## GeB2Te [I-42d], temperature: 300, mass of: B, mass: 28.0
Boltzmann equation in the hybrid HSE06, with B's mass set to 28 results
relative coherence contribution to the lattice thermal conductivity at room temperature (BTE, HSE06, mass of one element modified): 0.40 %
four-phonon scattering fraction for heat-carrying phonons at room temperature (BTE, HSE06, one element's mass changed): 2.7 %
κ_L-weighted median phonon MFP at room temperature (HSE06 BTE, one element's atomic mass modified): 337.7 nm
HSE06 phonon BTE thermal conductivity in the a direction at room temperature with a modified mass for one atomic species: 68.24 W m-1 K-1
κ_ph,b (300 K, HSE06 BTE, modified mass for one atomic species): 68.24 W m-1 K-1
κ_ph parallel to c at room temperature from the Peierls–Boltzmann equation at the HSE06 level, with one element assigned a different mass: 66.06 W m-1 K-1

## ordered Cd0.25Zn0.75Se [P21]
r2SCAN+rVV10 results
crystallographic density D_x: 5.45 g/cm3
energy above the convex hull of competing phases: 8 meV per atom
cohesive energy (E_coh): 2.94 eV/atom

## Ba4PdAs2 [I-42d], temperature: 300, mass of: As, mass: 31.0
Boltzmann equation in r2SCAN+rVV10, with As's mass set to 31 results
off-diagonal share of the phonon thermal conductivity at room temperature from r2SCAN Boltzmann transport with one atomic species assigned a different mass: 11.10 %
four-phonon contribution to the total scattering rate of heat-carrying phonons at room temperature with one element's mass modified (BTE, r2SCAN): 9.1 %
mean free path above which phonons carry half of the heat at room temperature (Boltzmann transport equation, r²SCAN, altered mass for one element): 28.3 nm
r2SCAN phonon thermal conductivity in the a direction at room temperature from Boltzmann transport theory with one element's mass artificially altered: 1.16 W m-1 K-1
r2SCAN lattice thermal conductivity κ_lat in the b direction at room temperature from the Boltzmann transport equation with one element's mass altered: 1.16 W m-1 K-1
phonon thermal conductivity in the c direction at room temperature from the BTE with r2SCAN force constants and one element assigned a different mass: 1.37 W m-1 K-1

## LaAgOTe [P4/nmm]
an optimally tuned hybrid with spin-orbit coupling results
calculated bandgap energy: 2.43 eV

## Bi4Fe3CrO12 [P1]
a switching path (energies and Berry phases in r2SCAN) results
ideal switching field: 4.0 MV/cm

## monoclinic ScOF, temperature: 300
r2SCAN meta-GGA results
c-axis κ_lat at room temperature from first-principles Boltzmann transport (r²SCAN): 9.18 W m-1 K-1

## MnFe2 [Fd-3m]
r2SCAN meta-GGA results
maximum local moment m_max: 4.11 μ_B
magnetisation μ_0M: 1.42 T
abs(P(E_F)): 62 %
energy advantage of parallel spin alignment over the best alternative arrangement: -59 meV per magnetic atom

## (001)-oriented ThRu4Sb2As10 surface [C2/m]
r2SCAN meta-GGA results
remark: may be polar
surface formation energy: 1.18 J m-2

## Cs2ZnSnTe4 [C2/c], temperature: 300
Boltzmann equation in PET-MAD, on a structure that the potential relaxed and DFT didn't results
MLIP-BTE fraction of phonon thermal conductivity arising from intermode tunneling at room temperature: 39.56 %
fraction of the scattering of heat-carrying phonons arising from four-phonon (4ph) processes at room temperature in a Boltzmann transport calculation with a machine learning interatomic potential (MLIP): 14.2 %
phonon MFP at 50% of cumulative κ_L at room temperature from the Boltzmann transport equation with an MLIP: 12.4 nm
lattice thermal conductivity κ_a at room temperature (Boltzmann transport, ML potential): 0.31 W m-1 K-1
lattice thermal conductivity along the b axis at room temperature from the Boltzmann transport equation with a machine-learning potential: 0.30 W m-1 K-1
lattice thermal conductivity along the c axis at room temperature (BTE, MLIP): 0.18 W m-1 K-1

## PbBiNiVO6 [R3]
r2SCAN+U results
net spin moment: 0.00 μB per atom

## LiSr2As [R3m]
r2SCAN+rVV10, from the Fermi surface results
direction-averaged plasma frequency: 0.32 eV

## SrMn2O3 [Cmc21]
r2SCAN+U results
volume per atom: 15.3 Å3/atom

## Pt5Hf4SnS20 [C2/m], gap: G0W0, wavelength: 1310, thickness: 500
r2SCAN+rVV10 with independent particles and G0W0's gap results
spread in the absorption edge across light polarizations: 0.09 eV
α(1310 nm): 0.00 per μm
theoretical maximum solar cell efficiency for a film 500 nm thick: 14.6 %
independent-particle electronic dielectric constant: 8.98

## NbS4 [Cccm], spin polarisation off
r2SCAN+rVV10 results
crystallographic density D_x: 3.29 g/cm3
cohesive energy (E_coh): 4.54 eV/atom
DOS(E_F): 0.078 per eV per atom
expt.: NbS4 (amorphous): density = 3.38 g/cm³ (mechanochemically prepared powder, gas pycnometry)

## chalcopyrite MgGeSb2, temperature: 900, bands: hse06, carriers: electrons, doping: 19
strained cells' levels (r2SCAN, without spin-orbit coupling) results
electron deformation potential: 2.8 eV

## (111)-oriented half-Heusler ZrCoSb surface, spin polarisation off
r2SCAN meta-GGA results
remark: may be polar
surface formation energy: 1.92 J m-2

## Tb4YN3 [R-3m]
r2SCAN meta-GGA results
remark: 4f levels left out
calculated bandgap energy: 0.00 eV

## Mg2BeB2C [P-6m2]
r2SCAN meta-GGA results
crystallographic density D_x: 2.64 g/cm3
energy above the convex hull of competing phases: 136 meV per atom
cohesive energy (E_coh): 4.59 eV/atom
DOS(E_F): 0.16 per eV per atom

## BiVO4 [I-42m]
r2SCAN meta-GGA results
crystallographic density D_x: 6.56 g/cm3
energy above the convex hull of competing phases: 90 meV per atom
cohesive energy (E_coh): 5.08 eV/atom
expt.: BiVO4 (pucherite, Pbcn): density = 6.63 g/cm³ (calculated from unit cell, X-ray)

## Fe7Ga [Im-3m]
r2SCAN meta-GGA results
maximum local moment m_max: 2.75 μ_B
magnetisation μ_0M: 2.20 T
abs(P(E_F)): 29 %
energy advantage of parallel spin alignment over the best alternative arrangement: 163 meV per magnetic atom

## MgVS2 [P4/mmm]
r2SCAN+rVV10 results
crystallographic density D_x: 3.46 g/cm3
energy above the convex hull of competing phases: 75 meV per atom
cohesive energy (E_coh): 4.67 eV/atom

## Sm4MgRh [F-43m]
r2SCAN meta-GGA results
volume per atom: 28.3 Å3/atom

## CsRbCdSiSe4 [C2/c]
r2SCAN+rVV10 results
E_f: -1.06 eV/atom

## MgGeAsP [I212121]
r2SCAN meta-GGA results
calculated bandgap energy: 1.58 eV